Simulation summary

PET-OMat-S (machine-learned potential) gives Co1 Mo2 in I4/mcm, tetragonal a wavenumber of the lowest-lying optical phonon at the Brillouin zone centre (negative if imaginary) of 151.8 cm-1.
HSE06 predicts that ordered Mg0.5Cd0.5S0.75Se0.25 in Cmm2, orthorhombic has a conduction-band effective mass of 0.21 m_0.
vdW-DF-C09 predicts that 1T-HfS2 in P-3m1, trigonal (+2% uniaxial strain along [0001]) has a calculated lowest direct band-gap energy E_dir of 1.739 eV.
r²SCAN gives F6 Mo1 Zn1 in R-3, rhombohedral a ΔEf of -2.7 eV atom⁻¹.
rMS-RPBEl predicts that TiTa2 in P63/mmc has a mean atomic volume of 19 A^3/atom.
PET-OMat-S (machine-learned potential) predicts that Co2 Cr1 N1 Pd1 in P4/mmm, tetragonal (+1.6% uniaxial strain along [001]) has a mean atomic volume of 11 A^3/atom.
PBEsol+DMFT gives Nb2 Ru3 Y1 in P4/mmm, tetragonal a highest long-lived on-site d-electron moment in the paramagnetic (PM) phase of 0.135 Bohr magnetons, a largest instantaneous d-electron local moment of 1.705 Bohr magnetons and a m*/m_band of 1.147.
r2SCAN+rVV10 gives Fe2 Rh5 Si1 in Pbam, orthorhombic a magnetic moment of 1.2 μB per atom.
PBE0 predicts that La2 O3 in Pnma, orthorhombic (+0.5% biaxial strain in the (100) plane) has a calculated lowest direct band-gap energy E_dir of 4.815 eV. Measurements on La2 O3 (C-form, Ia-3) find an optical gap of 5.6 eV (film, onset of strong absorption, UV absorption edge).
PBEsol gives Al3 Pt1 Ti2 in P63/mmc, hexagonal (+1% biaxial strain in the (0001) plane) (remark: doubtful) a magnetic moment of 0.1 μB per atom.
SOGGA gives C6H3Cl2NO2 in P21/m, monoclinic a conduction-band effective mass of 2.50 m_0.
PBEsol predicts that Ge2 Ni2 Pd5 Si2 in P3m1, trigonal has a mean atomic volume of 15 A^3/atom.